Q: What does harmonic transition-state theory on r2SCAN+rVV10//rev-vdW-DF2 give for the dissociation of SiOC(CF$_{3}$)(CHC(CF$_{3}$)(O))* into hfac* and Si* on Cu(111) (hfac: hexafluoroacetylacetonate) (remark: the same calculation in rev-vdW-DF2 missed its lab check on barriers; only an estimate, as no saddle converged)?
A: The log10(k$_{1}$/s⁻¹), forward step, T = 200 °C is 6.2, the log10(k$_{1}$/s⁻¹), forward step, T = 300 °C is 7.5, the log10(k$_{1}$/s⁻¹), forward step, T = 400 °C is 8.4 and the log10 k$_{b}$ (s⁻¹ per site, unit coverages) at 300 °C is 10.7.

Q: What does r²SCAN give for antipolar orthorhombic (Pbca) Hf0.5Zr0.5O2 with La on 12.5% of the cation sites and F on 6.25% of the anion sites (stress-free, one quasi-random Hf14Zr14La4O60F4 cell) (remark: not checked against measurements)?
A: The pseudocubic short-axis length is 5.126 Å, the intermediate-length cell edge in the pseudocubic setting is 5.184 Å and the longest cell edge in the pseudocubic setting is 5.312 Å.

Q: What does r2SCAN+rVV10 give for the reaction O-H* + SiCl4 → O-SiCl3* + HCl (first ligand exchange) on amorphous SiO$_{2}$ surface bearing 4.1 OH groups per nm² (A = 1.45 nm² per surface cell) (remark: one patch of a glass that a learned potential made)?
A: The Bader charge on the reacting Si atom in the transition state is 3.02 e and the Bader charge on the reacting Cl atom in the transition state is -0.75 e.

Q: What does LAK ΔSCF on r2SCAN geometries give for an O atom (neighbours Ga at 1.94 Å (which has 4 O), In at 2.07 Å (5 O), In at 2.24 Å (5 O), In at 2.39 Å (6 O); 2.27 Å from the defect) at an O vacancy holding one H (charge +1; as H on metal; the missing O was bonded to 2 In and 1 Ga; nearest metals Ga at 1.6 Å, In at 2.2 Å, In at 2.6 Å, In at 3.2 Å and In at 3.6 Å) in amorphous multicomponent oxide with In, Ga and Zn cations in a mole ratio of 3:1:1 (remark: not checked against measurements; a learned potential made the glass; without the cell's charged background, about 0.2 eV higher per unit of positive charge)?
A: The O 1s core-level binding energy shift relative to the O average in the defect-free film is 0.81 eV.

Q: What does r²SCAN give for slip by 1/6[11-2] on (111) in AlSb (space group F-43m) (in the glide set, beside an intrinsic fault, as in twinning) (remark: not checked against measurements)?
A: The unstable stacking energy measured from the perfect lattice, with relaxation only perpendicular to the slip plane is 1143 mJ/m², the normalised shear displacement at the peak of the γ-line, out-of-plane relaxation only is 0.5, the theoretical shear strength from the maximum slope of the γ-surface slip path, with relaxation only perpendicular to the slip plane is 14.65 GPa and the GSFE at full slip relative to the perfect crystal, out-of-plane relaxation only is 28.4 mJ/m².

Q: What does rev-vdW-DF2 give for Mo(CO)6 adsorbed on Si-terminated Mo3Si(110)?
A: The length of the longest Mo-C bond within the adsorbed species is 2.07 Å and the length of the longest C-O bond within the adsorbed species is 1.16 Å.

Task: estimate the LDA result for B1 MgO ((111) film at 0% biaxial strain, space group Fm-3m) (remark: not checked against measurements).
Answer: elastic strain energy relative to the stress-free state 0.0 meV per formula unit and ⟨σ$_{∥}$⟩ (tension positive) 0.0 GPa

Q: What does r²SCAN give for O vacancy in amorphous In–Ga–Zn–O with a cation ratio In:Ga:Zn of 2:1:1 (171-atom model no. 8) (remark: a learned potential made the glass; not checked against measurements; the RPA puts such levels lower in energy)?
A: The energy of the conduction band minimum relative to the (+2/0) transition level, between each charge state's most favourable site is -0.53 eV.

Q: What does transition-state theory on optB88-vdW//r2SCAN+rVV10 give for the reaction MoCl5 → MoCl4* + Cl* (opening one of the surface's Si-N bonds) on amorphous Si3N4 with 4.3 F and 4.3 NH per nm² (1.16 nm² cell, gas at 10 Pa) (remark: r2SCAN+rVV10 missed its lab check on sticking probabilities; its edge-sharing tetrahedra may be unusually reactive; one patch of a glass that a learned potential made; the product can fall back, so it assumes a further step that takes 1 s; the slab has a lower form; with estimated vibrations)?
A: The log10 of the site-normalised net rate (s⁻¹) at 150 °C, parallel reactions not considered is -2.1, the log10 of the site-normalised net rate (s⁻¹) at 250 °C, parallel reactions not considered is -4.3, the log10 of the site-normalised net rate (s⁻¹) at 350 °C, parallel reactions not considered is -5.8 and the log10 of the site-normalised net rate (s⁻¹) at 450 °C, parallel reactions not considered is -6.9.

Q: What does r²SCAN give for an additional silver atom in the amorphous Ta$_{50}$Si$_{20}$N$_{30}$ matrix (initial guess: largest voids, structure relaxed, mean across sites) (remark: this method missed its lab check; a learned potential made the glass; the glass settled further at some sites; single hops understate the barrier to diffusion)?
A: The energy barrier of the most facile single hop is 1.90 eV and the dissolution energy at the saddle point of the lowest-barrier hop, relative to bulk Ag is 3.14 eV.

Task: estimate the LC-ωPBE-D3(BJ)/SMD//B3LYP-D4 with no outer waters result for the aqueous conversion of [WO2(C6H4NO2)(OH)(H2O)] (distorted octahedral, singlet, ligand bound by 1 carboxyl O and 1 ring N) to [WO2(C6H4NO2)(OH)] (trigonal bipyramidal, singlet, ligand bound by 1 carboxyl O and 1 ring N) (balanced by liquid water; ligand, in any protonation state: picolinate) (remark: not checked against measurements).
Answer: ΔG°(25 °C) 18.3 kJ/mol

Task: estimate the TASK on r2SCAN geometries result for Si-doped ZnO (P63mc, 6.25% of Zn sites substituted, 2.6×10²¹ cm⁻³) (periodically repeated neutral dopants, lattice constants fixed at the undoped r2SCAN values, no SOC) (remark: not checked against measurements).
Answer: doping-induced valence band edge shift (aligned at the host cores) -0.048 eV, remaining spectral weight at the top of the valence band 67 %, VBM weight on Si 0.0 %, doping-induced conduction band edge shift (aligned at the host cores) -0.481 eV, fraction of spectral weight preserved at the conduction band edge 91 % and Si character at the bottom of the conduction band 3.1 %

Q: What does DD-r2SCAN give for W on the Hf site in monoclinic hafnium oxide (space group P2$_{1}$/c, no. 14) (total magnetic moment 2 μB for q = -2 and 1 μB for q = -3, metastable configuration at q = -3) (remark: one charge is never the lowest (negative U); the same atoms are lower as another defect)?
A: The offset ΔQ of the potential energy curve minima for charge states -2 and -3 is 3.83 amu^½ Å and the maximum atomic displacement between charge states -2 and -3 is 0.24 Å.

Q: What does r²SCAN give for B migration by the interstitial mechanism in RhAl (space group Pm-3m) (at the highest saddle for diffusion in three dimensions, B next to 2 Al and 4 Rh)?
A: The d$_{min}$(B-Al) is 1.96 Å, the d$_{min}$(B-Rh) is 2.03 Å, the d(B–nearest ideal Al site) is 1.55 Å and the boron hopping distance is 1.49 Å.

Q: What does PBE0-D3(BJ)//ωB97X-D3(BJ) give for the gas-phase dissociative ionization e⁻ + MoO2Cl(OtBu) → MoO2Cl⁺ + OtBu + 2 e⁻ (remark: not checked against measurements)?
A: The 0 K thermochemical threshold energy is 13.62 eV.

Task: estimate the r²SCAN result for an In atom (neighbours O at 2.06, 2.10, 2.14, 2.24, 2.51 and 2.54 Å; nearest metal Zn at 3.13 Å; 4.77 Å from the defect) at an O vacancy (charge +1; the missing O was bonded to 2 Ga and 1 Zn; nearest metals Zn at 1.8 Å, Ga at 1.8 Å, Ga at 2.8 Å, Ga at 3.7 Å and In at 3.9 Å) in amorphous InGaZnO4 of low density (5.24 g/cm³) (remark: a learned potential made the glass; this form is never the stable one in HSE06).
Answer: integrated s spin density within the atom's PAW sphere 0.003 electrons, l = 1 projected spin population in the atom's PAW augmentation sphere 0.001 electrons and d-orbital spin population in the atom's PAW sphere 0.001 electrons

Task: estimate the optB88-vdW//r2SCAN+rVV10 result for the reaction Mo(CO)6 → Mo(CO)5* + CO at a full inhibitor layer of iodoethane (bound by EtI + H* → C2H5* + HI; 4.5 per nm²), less one molecule per cell, on amorphous Al2O3 with 7.2 OH per nm² (1.11 nm² cell) (remark: not checked against measurements; an unconfirmed saddle; one patch of a glass that a learned potential made; the slab has a lower form).
Answer: transition-state level, with the zero of energy at the separated reactants 0.58 eV and surface reaction barrier starting from the adsorbed state 1.33 eV

Task: estimate the DD-RSH-CAM result for Ru on the Ga site in zinc-blende gallium antimonide (space group F$\bar{4}$3m, no. 216).
Answer: highest stable defect charge state 1 e

Q: What does r2SCAN ΔSCF on HSE06 geometries give for the mean line of the regular O atoms inside the amorphous Hf0.5Zr0.5O2 in a stack of Hf$_{0.5}$Zr$_{0.5}$O$_{2}$ on SiO$_{2}$/Si(001) (remark: one small model of the interface; includes this model's interface dipole)?
A: The O 1s core-level shift relative to the mean binding energy inside the amorphous SiO$_{2}$ on the channel's top face is -1.52 eV.

Task: estimate the r2SCAN ΔSCF on HSE06 geometries result for a Ga atom (bonded to 3 O at 1.78 to 1.81 Å and 1 F at 1.95 Å; bonded to the added F; 0.5 Å into the β-Ga2O3 from the interface) at an O vacancy with added F (charge +1; 1.1 Å into the β-Ga2O3 from the interface) in a stack of a-Al$_{2}$O$_{3}$/β-Ga$_{2}$O$_{3}$($\bar{2}$01) (remark: atoms' shifts narrowly missed their lab check; one small model of the interface; the glass has partly ordered).
Answer: Ga 2p core-level shift (CLS) referenced to the same atom in the defect-free cell 1.06 eV

Task: estimate the r2SCAN with semicore states result for an O atom (bonded to 1 In and 2 Ga at 1.83 to 2.18 Å) in amorphous indium-gallium oxide (1:5 In:Ga) (pristine, quenched model 1) (remark: such values missed their lab check; a learned potential made the glass).
Answer: ¹⁷O QCC (C_Q) 3.78 MHz

Task: estimate the CCSD(T)//ωB97X-D3(BJ) result for the gas-phase dissociative ionization e⁻ + BMe2(NEtMe) → BMe(NEtMe) + CH3⁺ + 2 e⁻ (remark: not checked against measurements).
Answer: 0 K thermochemical threshold energy 14.14 eV

Q: What does ωB97X-D3(BJ) give for gaseous GaCl3(thf) (name: trichloro(tetrahydrofuran)gallium)?
A: The center-to-ligand d$_{min}$(Ga–Cl) is 2.142 Å, the maximum Ga–Cl distance (central atom to ligand) is 2.158 Å, the r(Ga-O) is 1.998 Å, the minimum Cl-Ga-Cl angle is 116 °, the largest chlorine–gallium–chlorine bond angle is 119 ° and the min ∠Cl-Ga-O is 99 °.

When Rh (Fm-3m) is measured, the work function is 5 eV.
Q: What does GGA-PBEsol give for the (501) rhodium surface (space group Fm$\bar{3}$m, no. 225) (off-cut from (100), not reconstructed) (remark: not checked against measurements)?
A: The vacuum work function is 4.98 eV.

Q: What does transition-state theory on rev-vdW-DF2//r2SCAN+rVV10 give for the reaction MoCl5 → MoCl4* + Cl* at a full inhibitor layer of (dimethylamino)trimethylsilane (bound by SiMe3(NMe2) → SiC3H9* + C2H6N*; 1.3 per nm²) on bare TiSi$_{2}$(001) in the C54 phase (lateral cell area 1.57 nm², under 10 Pa of gas) (remark: not checked against measurements; from a constrained structure, not a true saddle; other bonds change too; the slab has a lower form; with estimated vibrations)?
A: The decadic logarithm of the reverse reaction rate constant, k in s⁻¹, at 400 °C is 5.0.

Q: What does PBE0-D3(BJ)//ωB97X-D3(BJ) give for gas-phase ligand exchange between RuF5 and Zn(C2H5)2 to form Ru(C2H5)F4 and Zn(C2H5)F (remark: not checked against measurements)?
A: The Δ$_{r}$H(298 K) is -237.6 kJ/mol.

Task: estimate the ωB97M-V//ωB97X-D3(BJ) result for the gas-phase dissociation MoCl3(NEt2)⁻ → MoCl2(NEt2)⁻ + Cl (remark: not checked against measurements).
Answer: dissociation energy (T = 0 K) 4.28 eV

Task: estimate the HSE06-D3(BJ)//r2SCAN+rVV10 result for the reaction Cl* + H* → HCl(g) (recombinative desorption) at neighbouring atoms of two dimers in one row (Si-Cl and Ge-H) on otherwise clean Si$_{0.5}$Ge$_{0.5}$(001)-(2×1) coherently strained to Si (−2.0% strain) (A = 2.36 nm² per surface cell) (remark: r2SCAN+rVV10 missed its lab check on barriers; one random arrangement of the alloy; the saddle may be that of another motion).
Answer: activation energy 1.74 eV, reverse barrier from the adsorbed products 0.08 eV and overall energy barrier including desorption (largest rise from any state to a later one) 2.10 eV

Task: estimate the HSE result for a Si vacancy near the interface of SiO2 on 4H-SiC(11-20) (0.7 Å into the 4H-SiC from interface 2, at a site bonded to 3 C + 1 O) (remark: one site in one model; shallow levels aren't counted; the defect moves or rebonds away from this site; includes a wider rearrangement of the stack; probably a metastable form).
Answer: thermodynamically stable charge state with E$_{F}$ at the 4H-SiC valence band maximum 2 e and equilibrium charge state at E$_{F}$ = E$_{C}$ in 4H-SiC -2 e

Task: estimate the ωB97M-V//PBE0-D3(BJ) result for the gas-phase reaction Ta(NMe2)5 + H2O → Ta(NMe2)4(OH) + HNMe2 (remark: not checked against measurements).
Answer: ΔH$_{rxn}$ at 298 K -48.4 kJ/mol, reaction Gibbs free energy at 298 K and 1 bar -61 kJ/mol, reaction Gibbs free energy at 500 K and 1 bar -69 kJ/mol and reaction Gibbs free energy at 700 K and 1 bar -76 kJ/mol

Q: What does PBE0-D3(BJ)//ωB97X-D3(BJ) give for the gas-phase dissociation PhNHMe → C6H6N (SMILES [NH]c1ccccc1) + CH3 (parent molecule: N-methylaniline) (remark: not checked against measurements)?
A: The 0 K bond dissociation energy is 3.05 eV.

Task: estimate the scalar-relativistic PBE0 result for an isolated pair of neutral Fe and Mo atoms (lowest electronic state found, spin-unrestricted) (remark: unlike r2SCAN's).
Answer: twice the total spin projection (2S_z) at 1.1 Å 2